First-principles data

α-MgH2 (P4_2/mnm), temperature: 300, bands: hse06, carriers: electrons, doping: 19 by AMSET (r2SCAN's bands fitted to HSE06's, with spin-orbit coupling) → polar optical phonon (POP) fraction of intrinsic electron scattering at 300 K 60 %, inverse electron lifetime due to polar phonons in the impurity-free crystal at 300 K 3.9 per ps, thermoelectric power from AMSET for 10¹⁹ electrons/cm³ at 300 K -317 uV/K
CuPt-ordered In0.5Ga0.5P (R3m) by AMSET without the carriers' screening of phonons (r2SCAN's bands fitted to HSE06's, with spin-orbit coupling) → polar optical phonon (POP) fraction of intrinsic electron scattering at 300 K 92 %, thermoelectric power factor (PF) anisotropy ratio, best/worst axis, with electron doping optimised for the best axis (AMSET, T = 300 K) 1.8, maximum n-type power factor along the best axis at 300 K (AMSET) 7.7 μW/(cm K²), σ (AMSET, ne = 10¹⁹ cm⁻³, T = 300 K) 761 S/cm, electron mobility at n = 10¹⁹ cm⁻³ and 300 K (AMSET) 475 cm²/Vs
Ag2ZnGeTe4 (Pc) by AMSET without the carriers' screening of phonons (r2SCAN's bands fitted to HSE06's, with spin-orbit coupling) → polar optical phonon (POP) fraction of intrinsic electron scattering at 300 K 84 %, thermoelectric power factor (PF) anisotropy ratio, best/worst axis, with electron doping optimised for the best axis (AMSET, T = 300 K) 1.9, maximum n-type power factor along the best axis at 300 K (AMSET) 15.8 μW/(cm K²), σ (AMSET, ne = 10¹⁹ cm⁻³, T = 300 K) 271 S/cm, electron mobility at n = 10¹⁹ cm⁻³ and 300 K (AMSET) 169 cm²/Vs
tetragonal ordered ZnGe0.5Si0.5As2 (I-4), temperature: 300, bands: hse06, carriers: electrons, doping: 19 by AMSET (r2SCAN's bands fitted to HSE06's, with spin-orbit coupling) → polar optical phonon (POP) fraction of intrinsic electron scattering at 300 K 78 %, inverse electron lifetime due to polar phonons in the impurity-free crystal at 300 K 5.4 per ps, thermoelectric power from AMSET for 10¹⁹ electrons/cm³ at 300 K -181 uV/K
monoclinic ordered Mg2.5Zn0.5Sb2 (Pm) by AMSET without the carriers' screening of phonons (r2SCAN's bands fitted to HSE06's, with spin-orbit coupling) → polar optical phonon (POP) fraction of intrinsic electron scattering at 300 K 94 %, thermoelectric power factor (PF) anisotropy ratio, best/worst axis, with electron doping optimised for the best axis (AMSET, T = 300 K) 1.9, maximum n-type power factor along the best axis at 300 K (AMSET) 13.9 μW/(cm K²), σ (AMSET, ne = 10¹⁹ cm⁻³, T = 300 K) 189 S/cm, electron mobility at n = 10¹⁹ cm⁻³ and 300 K (AMSET) 118 cm²/Vs
monoclinic Cu3PSe3S (Cm) by AMSET without the carriers' screening of phonons (r2SCAN's bands fitted to HSE06's, with spin-orbit coupling) → polar optical phonon (POP) fraction of intrinsic electron scattering at 300 K 83 %, thermoelectric power factor (PF) anisotropy ratio, best/worst axis, with electron doping optimised for the best axis (AMSET, T = 300 K) 1.9, maximum n-type power factor along the best axis at 300 K (AMSET) 20.9 μW/(cm K²), σ (AMSET, ne = 10¹⁹ cm⁻³, T = 300 K) 209 S/cm, electron mobility at n = 10¹⁹ cm⁻³ and 300 K (AMSET) 130 cm²/Vs
tetragonal BeCdGe2P4 (I-4) by AMSET without the carriers' screening of phonons (r2SCAN's bands fitted to HSE06's, with spin-orbit coupling) → polar optical phonon (POP) fraction of intrinsic electron scattering at 300 K 91 %, thermoelectric power factor (PF) anisotropy ratio, best/worst axis, with electron doping optimised for the best axis (AMSET, T = 300 K) 1.0, maximum n-type power factor along the best axis at 300 K (AMSET) 23.1 μW/(cm K²), σ (AMSET, ne = 10¹⁹ cm⁻³, T = 300 K) 400 S/cm, electron mobility at n = 10¹⁹ cm⁻³ and 300 K (AMSET) 250 cm²/Vs
trigonal Mg3Sb2 (P-3m1) by AMSET without the carriers' screening of phonons (r2SCAN's bands fitted to HSE06's, with spin-orbit coupling) → polar optical phonon (POP) fraction of intrinsic electron scattering at 300 K 95 %, thermoelectric power factor (PF) anisotropy ratio, best/worst axis, with electron doping optimised for the best axis (AMSET, T = 300 K) 1.0, maximum n-type power factor along the best axis at 300 K (AMSET) 21.9 μW/(cm K²), σ (AMSET, ne = 10¹⁹ cm⁻³, T = 300 K) 253 S/cm, electron mobility at n = 10¹⁹ cm⁻³ and 300 K (AMSET) 158 cm²/Vs
triclinic KSb2Se4 (P-1) by AMSET without the carriers' screening of phonons (r2SCAN's bands fitted to HSE06's, with spin-orbit coupling) → polar optical phonon (POP) fraction of intrinsic electron scattering at 300 K 93 %, thermoelectric power factor (PF) anisotropy ratio, best/worst axis, with electron doping optimised for the best axis (AMSET, T = 300 K) 4.0, maximum n-type power factor along the best axis at 300 K (AMSET) 12.8 μW/(cm K²), σ (AMSET, ne = 10¹⁹ cm⁻³, T = 300 K) 30 S/cm, electron mobility at n = 10¹⁹ cm⁻³ and 300 K (AMSET) 19 cm²/Vs
GeSi7C8 (P-4m2), temperature: 300, carriers: electrons, doping: 19 by r2SCAN → polar optical phonon (POP) fraction of intrinsic electron scattering at 300 K 75 %, inverse electron lifetime due to polar phonons in the impurity-free crystal at 300 K 1.5 per ps, maximum n-type power factor along the best axis at 300 K (AMSET) 28.1 μW/(cm K²), thermoelectric power factor (PF) anisotropy ratio, best/worst axis, with electron doping optimised for the best axis (AMSET, T = 300 K) 1.0, maximum figure of merit zT under electron doping at 300 K using an assumed lattice thermal conductivity 0.63, electronic contribution to the dielectric constant as entered in AMSET 6.7
monoclinic Te4S (C2) by AMSET without the carriers' screening of phonons (r2SCAN's bands fitted to HSE06's, with spin-orbit coupling) → polar optical phonon (POP) fraction of intrinsic electron scattering at 300 K 71 %, thermoelectric power factor (PF) anisotropy ratio, best/worst axis, with electron doping optimised for the best axis (AMSET, T = 300 K) 1.1, maximum n-type power factor along the best axis at 300 K (AMSET) 15.4 μW/(cm K²), σ (AMSET, ne = 10¹⁹ cm⁻³, T = 300 K) 241 S/cm, electron mobility at n = 10¹⁹ cm⁻³ and 300 K (AMSET) 150 cm²/Vs